Computed values

r2SCAN+rVV10 predicts that a sheet of NbS2 has a WF of 6.2 eV.
r2SCAN gives a sheet of TaS2 (two layers, parallel, S over a hollow) a WF of 6.1 eV.
LDA predicts that an atomically thin sheet of Br$_2$Fe (parallel-stacked bilayer with Br directly above non-interfacial Br) has a WF of 5.3 eV.
rSCAN gives an atomically thin sheet of C (remark: doubtful) a WF of 4.4 eV.
LDA predicts that an atomically thin sheet of NbSSe (two stacked monolayers, same orientation, selenium over hollow sites) (remark: doubtful) has a WF of 6.1 eV.
PBEsol predicts that an atomically thin sheet of S$_2$V (two monolayers stacked with a 180° twist, sulfur above vanadium) has a WF of 6.1 eV.
LAK predicts that an atomically thin sheet of CSSiSn (180°-twisted bilayer, Sn-on-Sn stacking) (remark: doubtful) has a WF of 3.4 eV.
PBE+D3(BJ) predicts that a sheet of HfSeTe (two layers, parallel, Te over Se) (remark: doubtful) has a WF of 4.8 eV.
rev-vdW-DF2 gives an atomically thin sheet of B$_2$CTe (two monolayers stacked with a 180° twist, boron above tellurium) (remark: doubtful) a WF of 3.2 eV.
PBE predicts that a sheet of NbSe2 (two layers, turned 180°, Se over Se) has a WF of 5.5 eV.
PBE+D3(BJ) predicts that an atomically thin sheet of NbOS (two monolayers stacked with a 180° twist, oxygen above sulfur) (remark: doubtful) has a WF of 6.0 eV.
rev-vdW-DF2 gives an atomically thin sheet of Bi$_2$GeTe$_4$ (parallel-stacked bilayer with Te directly above non-interfacial Te) (remark: doubtful) a WF of 4.5 eV.
PBE+D3(BJ) gives an atomically thin sheet of SSeTa (bilayer, parallel stacking, Se over S) (remark: doubtful) a WF of 5.7 eV.
LDA gives an atomically thin sheet of HfTe$_2$ (two monolayers stacked with a 180° twist, tellurium above hafnium) a WF of 5.0 eV.
r2SCAN+rVV10 predicts that an atomically thin sheet of MoSTe (bilayer, parallel stacking, Te over Mo) (remark: doubtful) has a WF of 6.0 eV.
LDA predicts that an atomically thin sheet of GeSb$_2$Te$_4$ (bilayer, 0° twist, Te atop Te) (remark: doubtful) has a WF of 4.2 eV.
PBE+D3(BJ) predicts that a sheet of NbNBr (two layers, turned 180°, Br over Br) (remark: doubtful) has a WF of 4.6 eV.
LDA predicts that an atomically thin sheet of AuInSe$_2$ has a WF of 4.8 eV.
PBEsol+D3(BJ) predicts that an atomically thin sheet of GeSSe (180°-twisted bilayer, Se-on-Se stacking) (remark: doubtful) has a WF of 6.0 eV.
PBE+D3(BJ) predicts that an atomically thin sheet of Cl$_2$InY (remark: doubtful) has a WF of 4.6 eV.
SCAN gives a sheet of NbSeTe (two layers, turned 180°, Se over Te) (remark: doubtful) a WF of 5.0 eV.
rSCAN predicts that an atomically thin sheet of Te$_2$Ti (bilayer, one layer rotated by 180°, Te over deeper-lying Te) has a WF of 4.9 eV.
PBE+D3(BJ) gives an atomically thin sheet of Se$_2$Ti (bilayer, 0° twist, Se atop Se) a WF of 5.3 eV.
r2SCAN+D3(BJ) predicts that an atomically thin sheet of Cd$_2$ClP (two monolayers stacked with a 180° twist, cadmium above chlorine) (remark: doubtful) has a WF of 4.5 eV.